Calculated properties

Within PBE0-D3(BJ)//ωB97X-D3(BJ), the gas-phase ion-pair formation e⁻ + Si(NH2)(NMe2) → Si(NMe2)⁺ + NH2⁻ + e⁻ (remark: not checked against measurements) is found to have a thermochemical threshold at 0 K of 10.06 eV.
Within PBE0-D3(BJ)//ωB97X-D3(BJ), the gas-phase dissociative ionization e⁻ + tBuI → tBu⁺ + I + 2 e⁻ (parent molecule: tert-butyl iodide) is found to have a thermochemical threshold at 0 K of 8.94 eV.
the gas-phase dissociative electron attachment e⁻ + C2H5I → CH2ICH2 + H⁻ (parent molecule: iodoethane) was studied in B2GP-PLYP-D3(BJ)//ωB97X-D3(BJ) (remark: not checked against measurements), where its thermochemical threshold at 0 K equals 3.49 eV.
the gas-phase dissociative electron attachment e⁻ + TaHCl → TaH + Cl⁻ was studied in PBE0-D3(BJ)//ωB97X-D3(BJ) (remark: not checked against measurements; includes a large, rough spin-orbit shift; a ground state's spin is unsure), where its thermochemical threshold at 0 K equals 1.50 eV.
the gas-phase dissociative electron attachment e⁻ + CuClBr → CuBr⁻ + Cl was studied in ωB97M-V//ωB97X-D3(BJ) (remark: not checked against measurements; the double hybrid and the other functionals disagree), where its thermochemical threshold at 0 K equals 1.21 eV.
Within r²SCAN-D4//ωB97X-D3(BJ), the electron-induced heterolytic cleavage HfCl4(NH3) → HfCl3(NH3)⁺ + Cl⁻ in the gas phase (remark: not checked against measurements) is found to have a thermochemical threshold at 0 K of 7.45 eV.
the gas-phase dissociative electron attachment e⁻ + BMe2(StBu) → BMe(StBu)⁻ + CH3 was studied in B2GP-PLYP-D3(BJ)//ωB97X-D3(BJ) (remark: not checked against measurements), where its thermochemical threshold at 0 K equals 3.70 eV.
dissociative ionization of gaseous AlH2(NH3) to AlH2⁺ + NH3 + 2e⁻ by electron impact was studied in CCSD(T)//ωB97X-D3(BJ) (remark: not checked against measurements), where its thermochemical threshold at 0 K equals 8.08 eV.
the gas-phase dissociative electron attachment e⁻ + GaF3(CO) → GaF3⁻ + CO was studied in ωB97M-V//ωB97X-D3(BJ) (remark: not checked against measurements), where its thermochemical threshold at 0 K equals -1.38 eV.
Within r²SCAN-D4//ωB97X-D3(BJ), the gas-phase dissociative ionization e⁻ + CH2C≡CH → CH2C + CH⁺ + 2 e⁻ (parent molecule: propargyl radical) (remark: not checked against measurements) is found to have a thermochemical threshold at 0 K of 18.19 eV.
dissociative ionization of gaseous InH(NH2)2 to InH(NH2)⁺ + NH2 + 2e⁻ by electron impact was studied in B2GP-PLYP-D3(BJ)//ωB97X-D3(BJ) (remark: not checked against measurements; a structure keeps a stray imaginary mode), where its thermochemical threshold at 0 K equals 9.75 eV.
the gas-phase dissociative electron attachment e⁻ + Al(vinyl)Cl → AlCl + C2H3⁻ was studied in B2GP-PLYP-D3(BJ)//ωB97X-D3(BJ) (remark: not checked against measurements), where its thermochemical threshold at 0 K equals 1.24 eV.
the gas-phase dissociative electron attachment e⁻ + AsH2(OMe) → AsH2 + OCH3⁻ was studied in ωB97M-V//ωB97X-D3(BJ) (remark: not checked against measurements), where its thermochemical threshold at 0 K equals 1.31 eV.
the ionizing electron–Mo(CO)(N2) collision producing Mo(CO) + N2⁺ + 2e in the gas phase was studied in r²SCAN-D4//ωB97X-D3(BJ) (remark: not checked against measurements; a ground state's spin is unsure), where its thermochemical threshold at 0 K equals 16.58 eV.
the gas-phase dissociative electron attachment e⁻ + Se(vinyl) → Se⁻ + C2H3 was studied in PBE0-D3(BJ)//ωB97X-D3(BJ) (remark: not checked against measurements), where its thermochemical threshold at 0 K equals 1.28 eV.
dissociative ionization of gaseous Sn(NH2)4 to Sn(NH2)3⁺ + NH2 + 2e⁻ by electron impact was studied in B2GP-PLYP-D3(BJ)//ωB97X-D3(BJ) (remark: not checked against measurements; a structure keeps a stray imaginary mode), where its thermochemical threshold at 0 K equals 9.67 eV.
Within B2GP-PLYP-D3(BJ)//ωB97X-D3(BJ), the dissociative attachment process e + SeI2 → I + SeI⁻ in the gas phase (remark: not checked against measurements) is found to have a thermochemical threshold at 0 K of -0.89 eV.
the gas-phase ion-pair formation e⁻ + FeCpH(CO)2 → FeCp(CO)2⁺ + H⁻ + e⁻ was studied in r²SCAN-D4//ωB97X-D3(BJ) (remark: not checked against measurements; the double hybrid and the other functionals disagree), where its thermochemical threshold at 0 K equals 9.42 eV.
Within B2GP-PLYP-D3(BJ)//ωB97X-D3(BJ), dissociative electron attachment to gas-phase SiF2(NH2)2 yielding F⁻ and SiF(NH2)2 (remark: not checked against measurements) is found to have a thermochemical threshold at 0 K of 3.66 eV.
Within CCSD(T)//ωB97X-D3(BJ), the gas-phase reaction e + MgCl → Cl⁺ + Mg + 2e (remark: not checked against measurements) is found to have a thermochemical threshold at 0 K of 16.10 eV.
dissociative electron attachment to gas-phase HfOCl2 yielding Cl⁻ and HfOCl was studied in CCSD(T)//ωB97X-D3(BJ) (remark: not checked against measurements), where its thermochemical threshold at 0 K equals 1.43 eV.
Within CCSD(T)//ωB97X-D3(BJ), the gas-phase dissociative electron attachment e⁻ + SiH2(CO) → SiH(CO) + H⁻ (remark: not checked against measurements) is found to have a thermochemical threshold at 0 K of 2.28 eV.
Within CCSD(T)//ωB97X-D3(BJ), the gas-phase dissociative ionization e⁻ + InMe2(OH) → InMe(OH)⁺ + CH3 + 2 e⁻ (remark: not checked against measurements) is found to have a thermochemical threshold at 0 K of 9.34 eV.
Within B2GP-PLYP-D3(BJ)//ωB97X-D3(BJ), the gas-phase dissociative ionization e⁻ + 1-C4H8 → C2H5⁺ + C2H3 + 2 e⁻ (parent molecule: 1-butene) (remark: this method's mean absolute error is over its lab check's limit) is found to have a thermochemical threshold at 0 K of 12.26 eV.
the gas-phase dissociative ionization e⁻ + SnF2Cl → SnFCl⁺ + F + 2 e⁻ was studied in r²SCAN-D4//ωB97X-D3(BJ) (remark: not checked against measurements), where its thermochemical threshold at 0 K equals 13.23 eV.
Within r²SCAN-D4//ωB97X-D3(BJ), the gas-phase ion-pair formation e⁻ + SeCl(NCO) → SeCl⁺ + NCO⁻ + e⁻ (remark: not checked against measurements) is found to have a thermochemical threshold at 0 K of 8.29 eV.
the gas-phase ion-pair formation e⁻ + tBuBr → CH3CBrCH3⁺ + CH3⁻ + e⁻ (parent molecule: tert-butyl bromide) was studied in r²SCAN-D4//ωB97X-D3(BJ) (remark: not checked against measurements), where its thermochemical threshold at 0 K equals 10.65 eV.
Within r²SCAN-D4//ωB97X-D3(BJ), the gas-phase dissociative electron attachment e⁻ + WO(OMe) → W(OMe) + O⁻ (remark: not checked against measurements; a ground state's spin is unsure) is found to have a thermochemical threshold at 0 K of 6.66 eV.
Within CCSD(T)//ωB97X-D3(BJ), the electron-induced heterolytic cleavage AsOBr → AsBr⁺ + O⁻ in the gas phase (remark: not checked against measurements) is found to have a thermochemical threshold at 0 K of 12.51 eV.
the gas-phase dissociative ionization e⁻ + Sn(vinyl)3 → Sn(vinyl)2⁺ + C2H3 + 2 e⁻ was studied in B2GP-PLYP-D3(BJ)//ωB97X-D3(BJ) (remark: not checked against measurements), where its thermochemical threshold at 0 K equals 9.54 eV.
the gas-phase dissociative ionization e⁻ + Mo(allyl)(CO) → Mo(CO) + allyl⁺ + 2 e⁻ was studied in PBE0-D3(BJ)//ωB97X-D3(BJ) (remark: not checked against measurements; a ground state's spin is unsure), where its thermochemical threshold at 0 K equals 11.05 eV.
Within PBE0-D3(BJ)//ωB97X-D3(BJ), the gas-phase dissociative ionization e⁻ + TaCl4(OMe) → TaCl3(OMe) + Cl⁺ + 2 e⁻ (remark: not checked against measurements) is found to have a thermochemical threshold at 0 K of 16.88 eV.